Simulation summary

Task: estimate the one-shot HSE06 on r2SCAN+rVV10 orbitals and geometries result for a T-phase (P42/nmc) ZrO2 (101) film with 10 layers of metal ions and vacuum on both sides (indexed on a 3.6 × 3.6 × 5.2 Å cell, bare) (remark: not checked against measurements).
Answer: surface energy (mean of both faces) 1.16 J/m², E − E(bulk monoclinic P21/c) 261.5 meV per cation and E(parent bulk) − E(monoclinic P21/c bulk) 96.6 meV per cation

Task: estimate the one-shot HSE06 on r2SCAN+rVV10 orbitals and geometries result for a vacuum-separated HfO2 (100) slab containing 3 cation planes and constructed from the antipolar orthorhombic structure (space group Pbca) (indexed on a 10.0 × 5.2 × 5.0 Å cell, bare) (remark: not checked against measurements; it may have no barrier to the lower form; only metastable).
Answer: surface energy (mean of both faces) 2.25 J/m² and E − E(bulk monoclinic P21/c) 1290.3 meV per cation

Q: What does one-shot HSE06 on r2SCAN+rVV10 orbitals and geometries give for a free-standing (001) slab of polar orthorhombic (Pca21) Hf0.5Zr0.5O2 with 2 cation layers (polar axis c, Hf and Zr in alternate planes, with 2 H2O taken up on each face and 1 × (H⁺ taken off on the positive face and H⁺ added on the negative face) per 26 Å² cell) (remark: not checked against measurements)?
A: The surface energy (mean of both faces, relative to the crystal and free H2O at 0 K) is -0.10 J/m², the ΔE vs. bulk m-phase (P21/c) and free H2O at 0 K is -11.3 meV per cation and the E(parent bulk) − E(monoclinic P21/c bulk) is 66.7 meV per cation.

Task: estimate the r2SCAN+rVV10 result for the 10-cation-layer brookite TiO2(001) slab in vacuum (indexed on a 9.2 × 5.4 × 5.1 Å cell, bare) (remark: not checked against measurements).
Answer: surface energy (mean of both faces) 1.40 J/m² and size of the vacuum-level shift from one face to the other 0.00 eV

Task: estimate the r2SCAN+rVV10 on rescaled PBEsol geometries result for the (331) facet of CoSi2 (fluorite structure, unreconstructed, terrace ending in a whole Si-Co-Si layer, vicinal to (111), lowest-energy edge termination in PBEsol at midway chemical potentials, whose least coordinated atom is Co with 6 neighbours, stoichiometric) (remark: not checked against measurements).
Answer: surface energy 2.15 J/m²